(10-10) trigonal indium antimony telluride surface (P-3m1, trigonal), 11.2 Å film
functional: r2SCAN
work function Φ: 4.50 eV

rhombohedral CsRbO (R3m, rhombohedral)
functional: r2SCAN
remark: doubtful: it relaxed to a cell whose proportions differ from the given one's by over 8%
elastic modulus C13: 6.91 GPa
elastic modulus C33: 7.21 GPa
elastic modulus C44: 4.26 GPa
Poisson's ratio (Voigt–Reuss–Hill average): 0.272

monoclinic La2WMoC3 (Cm, monoclinic)
functional: optB88-vdW
density of states within about 0.4 eV of the Fermi energy: 0.496 states/eV per atom

triclinic Li2AlGaTe2Se2 (P1, triclinic)
functional: PBEsol
D_calc: 4.163 g/cc
mean distance to the closest neighbouring atom: 2.503 Å
lattice parameter along the a axis: 7.066 Å
lattice parameter b: 7.067 Å
unit cell dimension c: 8.651 Å
mean bond length at the Te site for 4-fold coordination: 2.667 Å

(110) monoclinic Pd8Si2S surface (C2/m, monoclinic), 11.5 Å film
functional: PBEsol
surface energy: 1.62 J/m^2

tetragonal CaCu8As4 (I4/m, tetragonal), neutral As-on-Cu antisite (9-fold site), 26-atom cell
functional: r2SCAN
mean radial displacement of the defect's first coordination shell (positive outward): 0.090 Å
maximum host-atom displacement: 0.295 Å

Hf2ZrTaS8 (P2/m), Nb substituting for Hf (site 1 of 2), 1 in 4
functional: HSE06+D3(BJ)
density of states within about 0.4 eV of the Fermi energy: 0.287 states/eV per atom

Bi2In2Sb2Te9 (C2/m), sheet, 2 layers
functional: rVV10
VBM depth below vacuum: 5.26 eV

KFeAs (P4/nmm), (100) surface, 9.6 Å film
functional: LDA
work function Φ: 2.65 eV

BaRhIrSn2 (I-4m2), (100) surface, 4.4 Å film
functional: LDA
density of states within about 0.2 eV of the Fermi energy: 0.811 states/eV per atom

ZrTeS4, neutral Te-on-Zr antisite in a sheet, 36-atom cell
functional: LDA
conduction band minimum below the vacuum level: 5.13 eV

Zr3Ta3Al2C4 (P3m1), neutral Ta vacancy (site 1 of 3), 36-atom cell
functional: PBEsol
density of states within about 0.4 eV of the Fermi energy: 0.273 states/eV per atom

Sc4FeCo3 (I4/mmm), (100) surface, 10.8 Å film
functional: HISS
calculated band gap: 0.00 eV

monoclinic Hf3Rh2PdGaAl2 (Cm, monoclinic)
functional: optB88-vdW
density of states within about 0.4 eV of the Fermi energy: 0.474 states/eV per atom

Ti8C5 (R-3m)
functional: HSE06
remark: doubtful: the average over energy may be far from the value at the Fermi level itself, and can even change the other way
density of states within about 0.4 eV of the Fermi energy: 0.331 states/eV per atom

(110) cubic V2MoMn surface (Fm-3m, cubic), 10.4 Å film
functional: PBEsol
mean distance to the closest neighbouring atom: 2.471 Å
slab thickness between the outermost nuclei: 8.386 Å
smallest interatomic separation: 2.412 Å

monoclinic La2Y2Sc2O9 (Cm, monoclinic)
functional: HSE06
calculated widest band gap in the vicinity of the Fermi level: 5.349 eV
calculated energy gap between occupied and unoccupied states: 5.349 eV

monoclinic Ir4YBiO12 (C2/m, monoclinic)
functional: PBEsol
remark: doubtful
formation energy from the elements: -1.22 eV/atom

(110) L21 GdAu2In surface, 9.8 Å film
functional: SevenNet-l3i5 (machine-learned potential)
surface energy: 0.61 J/m^2

orthorhombic lutetium sesquitelluride (Fddd, orthorhombic)
functional: r2SCAN
average volume per atom: 33.3 Å3/atom

monoclinic MgZn3Sn2SO7 (Cm, monoclinic), close pair
functional: HSE06
lattice parameter along the a axis: 10.83 Å
lattice parameter b: 6.338 Å
unit cell dimension c: 11.03 Å
shortest S–S distance: 3.044 Å

(10-10) rhombohedral Bi2AsTe surface (R-3m, rhombohedral), 7.8 Å film
functional: HISS
remark: doubtful: it includes the strain energy of another functional's geometry
surface energy: 0.27 J/m^2

hexagonal HfTe (P-6m2, hexagonal)
functional: WC+SOC
density of states within about 0.2 eV of the Fermi energy: 0.131 states/eV per atom

cubic VMnAl2 (F-43m, cubic)
functional: LDA
remark: doubtful: the gap is so narrow that the bands may be inverted
hole effective mass mh* harmonically averaged over directions: 0.541 m_e